Computed values

Within r2SCAN+U+rVV10, TiNbI6 (C2/m) is found to have an E_form of -0.7 eV atom⁻¹. Ga3Ir4La2Zn (P-4m2) was studied in r2SCAN meta-GGA, where its E_form equals -0.8 eV atom⁻¹. Al6Mn6Sc (Imm2) was studied in r2SCAN meta-GGA, where its E_form equals -0.3 eV atom⁻¹. Within r2SCAN+U, Fe3Li4MnO8 (C2/m) is found to have an E_form of -2.0 eV atom⁻¹. Within r2SCAN+U, CoGdO4Sr (I4mm) is found to have an E_form of -2.7 eV atom⁻¹. Within r2SCAN meta-GGA, Al2Ga2Mg (C2/c) is found to have an E_form of 0.0 eV atom⁻¹. Within r2SCAN meta-GGA, FeNi5 (C2/m) is found to have an E_form of -0.1 eV atom⁻¹. Within r2SCAN meta-GGA, F8Na3Ta (C2/c) is found to have an E_form of -3.3 eV atom⁻¹. Within r2SCAN+rVV10, Ag2Pb5Cl12 (C2/m) is found to have an E_form of -1.2 eV atom⁻¹. CoNb2 (I4/mcm) was studied in r2SCAN meta-GGA, where its E_form equals -0.1 eV atom⁻¹. CuGe2LaNi (P4/nmm) was studied in r2SCAN meta-GGA, where its E_form equals -0.7 eV atom⁻¹. Within r2SCAN meta-GGA, Au3BiIn2 (Cmcm) is found to have an E_form of -0.2 eV atom⁻¹. Experiment gives BrCu (sphalerite, F-43m) a formation enthalpy of -25.1 kcal/mol (298 K). Within r2SCAN+rVV10, BrCu-IV is found to have an E_form of -0.3 eV atom⁻¹. Within r2SCAN meta-GGA, GePd4 (P-1) is found to have an E_form of -0.3 eV atom⁻¹. Within r2SCAN meta-GGA, AuCa2Cu3Ga4 (P-4m2) is found to have an E_form of -0.4 eV atom⁻¹. Na2S6Sc2Te (C2/m) was studied in r2SCAN meta-GGA, where its E_form equals -1.4 eV atom⁻¹. Within r2SCAN meta-GGA, Ag2GeNiS4 (P1) is found to have an E_form of -0.3 eV atom⁻¹. Within r2SCAN meta-GGA, SrCr6S8 (R-3) is found to have an E_form of -1.1 eV atom⁻¹. Within r2SCAN meta-GGA, gamma-Pt2Zn11 is found to have an E_form of -0.3 eV atom⁻¹. MnPd9Sn2 (P4/mmm) was studied in r2SCAN meta-GGA, where its E_form equals -0.4 eV atom⁻¹. Br4GaOTa (C2) was studied in r2SCAN+rVV10, where its E_form equals -1.3 eV atom⁻¹. AgLa5 (P4/mmm) was studied in r2SCAN meta-GGA, where its E_form equals -0.1 eV atom⁻¹. Cl8CsMnSn2 (P-1) was studied in r2SCAN+U+rVV10, where its E_form equals -1.4 eV atom⁻¹. Within r2SCAN meta-GGA, ClO12P3Sr5 (P63/m) is found to have an E_form of -3.2 eV atom⁻¹. Within r2SCAN meta-GGA, CrGe2S14Y6 (P1) is found to have an E_form of -1.8 eV atom⁻¹. Al3Rh2V (P4/mmm) was studied in r2SCAN meta-GGA, where its E_form equals -0.8 eV atom⁻¹. Within r2SCAN meta-GGA, FeNb2Si3 (P63/mmc) is found to have an E_form of -0.5 eV atom⁻¹. Within r2SCAN+U, BaF5Ni (Immm) is found to have an E_form of -2.9 eV atom⁻¹. Within r2SCAN meta-GGA, Au3In2Si (Cmcm) is found to have an E_form of -0.1 eV atom⁻¹. Ba2NpS6 (P42/nmc) was studied in r2SCAN+rVV10, where its E_form equals -1.8 eV atom⁻¹. Within r2SCAN+rVV10, Ba2LuS3Br (P4/nmm) is found to have an E_form of -2.4 eV atom⁻¹. PuS4Tl2U (P2/m) was studied in r2SCAN+rVV10, where its E_form equals -1.4 eV atom⁻¹.